Simulation summary

According to PBEsol, an indium-on-tin substitution (In_{Sn}) in kesterite CZTS (1/4 substitution) (remark: doubtful: it includes the strain energy of another functional's geometry) has a substitution energy of -0.54 eV.